Calculated properties

Compound & Space group & Case & Functional & Remark & Result \\
\hline
individual Nb atom on the (211) surface of Mo & - & - & r²SCAN+rVV10 & this method missed its lab check on barriers; the program warned about an electronic state; the slab's magnetism may be an artefact & E$_a$ for hopping along the second-fastest diffusion direction 2.486 eV \\
Sn at the Ru(0001)/N-terminated WC-type TaN(0001) coincidence interface & - & interfacial solute density of one atom per 1.01 nm², 16:13 surface cells in coincidence at 13.9°, TaN side strained by 2.2% and 2.2% & r2SCAN & not checked against measurements; an idealized interface, with no sites tried inside the TaN; the fracture surfaces are metastable & solute free-surface segregation energy, Ru fracture surface vs bulk Ru substitutional site (negative if favourable) -2.47 eV \\
HfSiO4 & I41/amd & F on O's site next to Si on Hf's site, charge +2, spin 1/2, about C1 symmetry, nucleus: O with 1 Si at 1.64 Å and 2 Hf at 2.15 to 2.23 Å, 2.55 Å from the atom with the most spin & r²SCAN on HSE06 geometries & the sign means little, as η is near 1 & ¹⁷O C$_Q$ -1.86 MHz \\
a shorted capacitor of wurtzite Al0.67Sc0.33N (0001) between Mo(110) electrodes & - & 8 cation planes thick, ordered alloy with zigzag chains of the rarer cation, at -2% biaxial strain, bcc Mo strained to fit the film, abrupt single-domain model & r²SCAN+rVV10 & not checked against measurements; the electrode is strained by up to 6.3% & out-of-plane internal field E$_{int}$ in the film (positive if parallel to the polarization) 3.6 MV/cm \\
NbAl$_3$ (niobium trialuminide) & #139 & Hf replacing Nb (HfNb) & PBEsol on r²SCAN geometries & not checked against measurements & heat of solution of hafnium (references: bulk Hf and bulk Nb) 0.27 eV \\
amorphous InGaZnO4 with 6.9 OH per nm² & - & N atom (in C12H29N3Ta; bonded to C and Ta) of the adsorbed product of the step O-H* + Ta(NtBu)(NEt2)3 → O-Ta(NtBu)(NEt2)2* + HNEt2, coverage 0.86 per nm² & PBEsol ΔSCF on r²SCAN+rVV10 geometries & not checked against measurements; one small patch, and a learned potential made the glass; the surface is metastable, as it has a lower form; the product may have lower forms & core-level N 1s binding-energy shift (relative to N bonded to C and Ta in gaseous Ta(NtBu)(NEt2)3) -0.56 eV \\
substrate-free HfO$_2$ film 6 cation layers thick, cut parallel to the (111) plane of the monoclinic P21/c crystal & - & 2 substitutional Gd (surface-layer Hf site) and 1 V_O per 49 Å² supercell, clean slab & one-shot HSE06 on r²SCAN+rVV10 orbitals and geometries & the same calculation in r2SCAN+rVV10 missed its lab check & ΔE$_{seg}$ with respect to the film centre (negative favours segregation) -1.080 eV per Gd \\
H-passivated Ge(100)-(2×1), each dimer atom bonded to one H & - & reaction Ge-H* + Ti(OiPr)4 → Ge-OiPr* + TiH(OiPr)3 (ligand's swap with surface hydrogen), A = 1.28 nm² per surface cell & r²SCAN+rVV10 & crowded by its periodic images & transition-state interatomic distance of the Ge–O bond made in the reaction 1.89 Å; transition-state interatomic distance of the Ti–H bond made in the reaction 1.83 Å; transition-state interatomic distance of the Ge–H bond broken in the reaction 2.16 Å; transition-state interatomic distance of the Ti–O bond broken in the reaction 2.13 Å; lower bound on the TS imaginary frequency 53 cm^-1 \\
gaseous Sn(NHMe)(NEtMe) & - & name: (ethylmethylamido)(methylamido)tin & G0W0@ωB97X-D3(BJ)//ωB97X-D3(BJ) & not checked against measurements & binding energy of occupied level 8 counted down from the HOMO, degenerate levels counted once 13.8 eV; binding energy of occupied level 9 counted down from the HOMO, degenerate levels counted once 14.4 eV; binding energy of occupied level 10 counted down from the HOMO, degenerate levels counted once 14.6 eV; binding energy of occupied level 11 counted down from the HOMO, degenerate levels counted once 15.4 eV; binding energy of occupied level 12 counted down from the HOMO, degenerate levels counted once 16.1 eV; binding energy of occupied level 13 counted down from the HOMO, degenerate levels counted once 16.4 eV \\
hydroxylated α-Al2O3(0001), with 15.3 bridging OH per nm² & - & reaction O-Al(OiPr)2* + H2O → O-Al(OH)(OiPr)* + iPrOH (co-reactant's ligand exchange; following O-H* + Al(OiPr)3 → O-Al(OiPr)2* + iPrOH; the grafted Al is bonded to one O and two OH of the surface), 1.37 nm² cell & transition-state theory on rev-vdW-DF2//r²SCAN+rVV10 & r2SCAN+rVV10 missed its lab check on barriers; the products lie above the transition state & log10 of the rate coefficient in s⁻¹ for crossing the barrier out of the adsorbed state at 400 °C 10.6 \\
wurtzite Al$_{0.75}$Sc$_{0.25}$N with 2.08% Ca on the cation sublattice and 2.08% O on the anion sublattice & - & stress-free, one Al$_{35}$Sc$_{12}$CaN$_{47}$O SQS, homogeneous ferroelectric reversal along the path through the layered-hexagonal nonpolar reference & r²SCAN+rVV10 & - & average anion displacement during polarization switching, measured against the cations 1.096 Å; path-averaged Z* per anion -2.97 e \\
the reactant complex of the gas-phase ligand exchange Mo((CH3)3CN)2Cl2 + Al(CH3)3 → Mo((CH3)3CN)2(CH3)Cl + Al(CH3)2Cl & - & singlet & ωB97X-D3(BJ) & - & Al-Cl internuclear distance for the bond formed in going from reactants to products 3.74 Å; Al–Cl Mayer BO (bond made in the reaction) 0.00 \\